| Compound | Symmetry | System | Theory | Remark | Result |
|---|---|---|---|---|---|
| Ni3Au2Cd3 | Pmmm | neutral Cd vacancy (next to 4 Au, 4 Cd and 4 Ni), 32-atom cell | DFT-PBE | - | average outward breathing displacement of the defect's nearest neighbours -0.065 Å; displacement d_max of the most displaced host atom 0.213 Å |
| NbTiS4 | P-6m2 | neutral niobium vacancy (VNb), 24-atom cell | r2SCAN+D3(BJ) | - | average outward breathing displacement of the defect's nearest neighbours 0.074 Å; displacement d_max of the most displaced host atom 0.088 Å |
| CdZnO2 | P-4m2 | neutral cadmium vacancy (VCd), under -2.4% of biaxial strain in the (001) plane (on the ordered crystal's own axes), 32-atom cell | DFT-PBEsol | - | average outward breathing displacement of the defect's nearest neighbours 0.063 Å; displacement d_max of the most displaced host atom 0.292 Å |
| InAlSb2 | P-4m2 | neutral antisite antimony on the aluminum sublattice (SbAl), 32-atom cell | DFT-r2SCAN | - | average outward breathing displacement of the defect's nearest neighbours 0.267 Å; displacement d_max of the most displaced host atom 0.268 Å |
| Mo4S5Se3 | Pm | neutral antisite selenium on the sulfur sublattice (SeS) (site 4 of 5), 24-atom cell | PBE+D3(BJ) | - | average outward breathing displacement of the defect's nearest neighbours 0.025 Å; displacement d_max of the most displaced host atom 0.027 Å |
| Zn2SeTe | P3m1 | neutral Te vacancy (site 1 of 3), 36-atom cell | DFT-PBE | - | average outward breathing displacement of the defect's nearest neighbours -0.361 Å; displacement d_max of the most displaced host atom 0.662 Å |
| TiSiC2 | P3m1 | neutral Si vacancy (site 2 of 2), under -1.5% of biaxial strain in the (0001) plane (on the ordered crystal's own axes), 32-atom cell | DFT-PBEsol | doubtful: the cell, or its vacuum, may be too small for this result | average outward breathing displacement of the defect's nearest neighbours 0.605 Å; displacement d_max of the most displaced host atom 1.237 Å |
| Al3InN4 | Pm-3m | neutral Al vacancy, 32-atom cell | DFT-PBE | - | average outward breathing displacement of the defect's nearest neighbours 0.192 Å; displacement d_max of the most displaced host atom 0.210 Å |
| PbSn4Te5 | I4/mmm | neutral tin vacancy (VSn) (site 2 of 2), 30-atom cell | DFT-r2SCAN | - | average outward breathing displacement of the defect's nearest neighbours -0.002 Å; displacement d_max of the most displaced host atom 0.198 Å |
| Sr3Zr3Mg2 | P-4m2 | neutral strontium vacancy (VSr) (14-fold site), 32-atom cell | DFT-PBE | - | average outward breathing displacement of the defect's nearest neighbours -0.043 Å; displacement d_max of the most displaced host atom 0.501 Å |
| PbSi3O8 | C2 | neutral oxygen vacancy (VO) (site 4 of 4), 24-atom cell | DFT-PBEsol | doubtful: the result may have an error that comes from the set-up or the analysis | average outward breathing displacement of the defect's nearest neighbours 0.012 Å |
| Pb4SSe3 | Pmmm | neutral sulfur vacancy (VS), 32-atom cell | DFT-PBEsol | - | average outward breathing displacement of the defect's nearest neighbours -0.033 Å; displacement d_max of the most displaced host atom 0.044 Å |
| Ge5Si9 | C2 | neutral germanium vacancy (VGe) (site 1 of 3), 28-atom cell | DFT-PBE | - | average outward breathing displacement of the defect's nearest neighbours -0.382 Å; displacement d_max of the most displaced host atom 0.612 Å |
| CdHgSSe | R3m | neutral antisite mercury on the sulfur sublattice (HgS), 28-atom cell | DFT-PBEsol | - | average outward breathing displacement of the defect's nearest neighbours 0.307 Å; displacement d_max of the most displaced host atom 0.467 Å |
| HfNbO4 | P-4m2 | neutral niobium vacancy (VNb), 24-atom cell | DFT-PBE | - | average outward breathing displacement of the defect's nearest neighbours 0.425 Å; displacement d_max of the most displaced host atom 0.425 Å |
| Ta2NbN3 | R32 | neutral tantalum vacancy (VTa), 24-atom cell | DFT-r2SCAN | - | average outward breathing displacement of the defect's nearest neighbours 0.116 Å; displacement d_max of the most displaced host atom 0.121 Å |